Simulation summary

[PBE0-D3(BJ) on r2SCAN+rVV10 geometries] SiBCN glass (H atomic fraction 8%, model stoichiometry Si28B24N54C8H10), reaction B-C + H2O → B-OH + H-C of one molecule with one B-C bond, attack on B bonded to 2 N and 1 C, at one 1.59 Å bond chosen for a low-energy TS, the leaving C linked to 3 B and 1 Si with angles of 99°, 116° and 126° to that bond (remark: the same calculation in r2SCAN+rVV10 missed its lab check on reaction energies; the glass is a bond-switching model; this glass's gap and easiest reactions may be those of defects): E(product) − E(empty glass) − E(free molecule) = -1.89 eV
[CCSD(T)//ωB97X-D3(BJ)] ligand redistribution SiCl(CH3)3(g) + BH3(g) → SiH(CH3)3(g) + BH2Cl(g) (remark: not checked against measurements): enthalpy change from reactants to products at 298 K = 14.9 kJ/mol
[r2SCAN+rVV10] wurtzite ZnO doped with Ga (4.17% of cation sites), charge-compensated by cation vacancies (2.08% of cation sites), zero stress, one Zn45Ga2O48 special quasirandom structure (SQS), single-domain: piezoelectric tensor component e33 at fixed internal coordinates = -0.66 C m⁻², e33 − e33^(0), with e33^(0) the clamped-ion term = 1.97 C m⁻², C33 at fixed internal atomic coordinates = 310 GPa
[r2SCAN-D4//ωB97X-D3(BJ)] gas-phase dissociative ionization e⁻ + SiHMeCl2 → SiHCl2 + CH3⁺ + 2 e⁻ (remark: not checked against measurements): thermochemical threshold at 0 K = 13.78 eV
[RPBE ΔSCF on r2SCAN+rVV10 geometries] bare Mo(110) surface, Ru atom (bonded to 7 C, and to Mo of the surface) of intact adsorbed tricarbonyl(1,3-cyclohexadiene)ruthenium, adsorption density 0.89 nm⁻² (remark: its lab check passed, but had no case like this; its calibration, in a metal, may not carry over; less sure for a transition metal in a compound): binding energy of the Ru 3d5/2 photoemission line (zero at the Fermi level, calibrated using one measured line) = 280.66 eV
[r2SCAN+rVV10//rev-vdW-DF2] TaH2Cp2 adsorbed on Si-terminated TaSi2(10-12) (remark: the same calculation in rev-vdW-DF2 missed its lab check): formation energy relative to Ta(s), CH4(g) and H2(g) = 9.99 eV
[transition-state theory on r2SCAN+rVV10] amorphous SiO2 with 4.1 OH per nm², reaction O-H* + Ru(cymene)(chd) → O-Ru(cymene)(chd·H)* (Ru(cymene)(chd) = (1,3-cyclohexadiene)(p-cymene)ruthenium) at a full inhibitor layer of bis(dimethylamino)dimethylsilane (bound by SiMe2(NMe2)2 + H* → SiC4H12N* + C2H7N; 2.1 per nm²), 1.45 nm² cell, gas at 10 Pa (remark: not checked against measurements; an unconfirmed saddle; one patch of a glass that a learned potential made; the slab has a lower form; with estimated vibrations): Arrhenius activation energy of the reaction from the adsorbed state at 250 °C = 1.66 eV, lg(A/s⁻¹) for the forward reaction of the adsorbed reactant, T = 250 °C = 12.0, base-10 logarithm of the unimolecular rate constant from the adsorbed state in s⁻¹ at 250 °C = -4.0, log kb (base 10, backward reaction, s⁻¹) at 250 °C = 10.7, log₁₀ of the forward reaction rate per surface site (s⁻¹) at 250 °C, back reaction ignored = -11.9
[RPBE-D3//r2SCAN+rVV10] H2S on the fluorinated (111) surface of bixbyite Y2O3 carrying 9.3 F atoms per nm², coverage 0.52 per nm², reacted: split into SH (on Y) and H (on O), 1 S-H bond opened (remark: not checked against measurements; one of several forms of this termination; other products may be lower): reactive adsorption energy relative to the gas-phase molecule (negative = exothermic) = -0.56 eV
[DFT-r2SCAN] P at the coincidence interface of Cu(111) with Ta-terminated WC-type TaN(0001), one solute atom per 0.66 nm², matched at 4:3 surface cells, rotated by 30°, TaN strained by -0.6% and -0.6% (remark: this method missed its lab check; an idealized interface, with no sites tried inside the TaN; the host has moments that may be an artifact; the conductor would break within itself first): solute-induced change in the work of separation per solute atom in the Rice-Wang model, solute on the Cu side after fracture (negative = embrittling) = -0.21 eV, ΔW_sep per unit area, solute staying with the Cu slab on separation = -0.05 J m⁻²
[DFT-HSE06] SrPtAs in P63/mmc, at the r2SCAN equilibrium geometry: average carrier speed at the Fermi level = 8.30 ×10⁵ m/s
[DFT-PBEsol] MoSi2 in I4/mmm, Ge randomly substituted for Si, Si-site fraction 5%, overall site fraction 3.2/100: density = 6.49 g/cc, volume change relative to the perfect crystal with the same number of lattice sites (uncertainty at least 0.5 percentage points) = 0.6 %
[ωB97M-V/C-PCM//B3LYP-D4] the aqueous cleavage of the Si-N bond of SiF3-N(SiH3)2 (a cluster model of silicon nitride) by water (helped by F⁻), 3 further explicit waters, etchant at 1 mol/L, an alternative to the lowest path found, associative path (remark: this method missed its lab check; ωB97M-V's Si-N barriers are far below those from measured etch rates): ΔG‡ at 25 °C (maximum rise in G from the reactants or any prior minimum) = 67.0 kJ/mol
[DFT-HSE06] zincite (ZnO), migration of the N interstitial, path: the lowest for long-range travel, charge +1 (remark: not checked against measurements): migration barrier = 3.21 eV
[DFT-r2SCAN] amorphous ternary oxide containing gallium and zinc in a mole ratio of 1 to 5, O atom (neighbours Ga at 1.91 Å (which has 4 O), Zn at 1.92 Å (4 O), Zn at 1.97 Å (3 O), Zn at 2.06 Å (3 O); 2.77 Å from the defect) at an O vacancy (charge 0; the missing O was bonded to 4 Zn; nearest metals Zn at 1.6 Å, Zn at 1.7 Å, Zn at 1.7 Å, Zn at 1.9 Å and Zn at 3.7 Å) (remark: not checked against measurements; a learned potential made the glass; with the core hole its sign may differ): initial-state O 1s core-level binding energy shift relative to the O average in the defect-free film = 0.35 eV, defect-induced initial-state shift in the O 1s binding energy of the same atom = 0.19 eV
[r2SCAN+rVV10] single Cu adatom on Cu(100) with a 3:1 Cu:Ir mixed surface layer (remark: the added element's arrangement is assumed): minimum adatom–Cu distance at the TS of the lowest-barrier hop = 2.34 angstrom, adatom height at the transition state of the easiest hop, relative to the clean surface's outermost atom = 1.93 angstrom, Bader charge at the transition state for the most favourable hop = 0.13 e, absolute Hirshfeld spin moment of the adatom at the saddle point of the easiest hop = 0.00 μ_B
[PBE0-D3(BJ)//ωB97X-D3(BJ)] the gas-phase dissociative electron attachment e⁻ + HfF(NH2) → Hf(NH2) + F⁻ (remark: not checked against measurements; the spin-orbit correction may lower a closed shell slightly too much): thermochemical threshold at 0 K = 3.49 eV
[DFT-r2SCAN] a-In–Ga–Zn–O with cation ratio In:Ga:Zn = 3:1:1, Zn atom (bonded to 4 O; 3.13 Å from the defect) at interstitial H (charge +1; as a hydroxyl; nearest metals In at 2.4 Å, In at 2.5 Å, In at 2.6 Å, Ga at 3.1 Å and In at 3.1 Å) (remark: such values missed their lab check; a learned potential made the glass): ⁶⁷Zn NQCC (C_Q) = 21.6 MHz, η (EFG) = 0.50
[HSE06 + Boltzmann transport with a constant relaxation time] AuBe in P213, r2SCAN structure (remark: the same calculation in r2SCAN missed its lab check on Hall coefficients for a constant mean free path; the mean Hall coefficient's sign depends on the scattering that is assumed): ordinary low-field Hall coefficient RH at 295 K (negative for electrons) = -0.212 ×10⁻¹⁰ m³/C
[optB86b-vdW on r2SCAN geometries] WC in P-6m2, Ag_C defect (remark: not checked against measurements): E_sol(Ag), μ_Ag = E_bulk(Ag), μC = E(diamond) = 9.95 eV
[DFT-HSE06] wurtzite AlN with Ca on 8.33% of the cation sites and Ta on 4.17% of the cation sites, stress-free, one quasi-random Al42Ca4Ta2N48 cell (remark: this method missed its lab check): computed bandgap energy (counting any defect levels) = 3.83 eV
[DFT-r2SCAN] S substituting for Si at the metastable form of the coincidence interface of tetragonal MoSi2(110) with O-terminated α-quartz SiO2(0001), solute on an Si site, 0.5 Å from the interface, 1.59 nm²/solute, 9:7 matched surface cells, rotated 19°, SiO2 strained by 4.4%/4% (remark: not checked against measurements; an idealized interface, with no sites tried inside the SiO2; the partner has distorted; the clean interface may be only metastable; the host has moments that may be an artifact; the solute relaxes over 1 Å off that site): impurity segregation energy with respect to a substitutional lattice site in bulk MoSi2 (negative if bound) = -2.48 eV
[DFT-r2SCAN] oxygen vacancy near the a-Al2O3/a-In3GaZn2O8 interface, 6.7 Å into the amorphous In3GaZn2O8 from interface 2, total charge +1, reaction: H in the O vacancy → the vacancy + H on a nearby anion (remark: one path at one site in one model; the products have a lower arrangement; not checked against measurements): backward barrier = 0.37 eV, energy of the final state relative to the initial state = 0.23 eV
[DD-RSH-CAM] 4H-SiC in P63mc, La on Si's site, on the 2a site with 4 C neighbours at a mean 1.88 Å (remark: this method missed its lab check on levels): zero-phonon energy for electron capture at a centre of charge 0 = 2.11 eV, lattice reorganization energy λ (e⁻ capture, initial q = 0) = 0.46 eV, mean phonon energy ħω for electron capture at q = 0 = 69 meV, lower-bound Huang-Rhys factor for capture of an electron by the defect with charge 0 = 6.7, classical barrier height Eb for radiationless electron capture at defect charge 0 = 1.46 eV, luminescence band maximum for radiative capture of an electron by the defect with charge 0 = 1.65 eV
[r2SCAN-D4//ωB97X-D3(BJ)] the gas-phase dissociative ionization e⁻ + Sn(GeH3)Cl3 → Sn(GeH3)Cl2 + Cl⁺ + 2 e⁻ (remark: not checked against measurements): thermochemical threshold at 0 K = 16.64 eV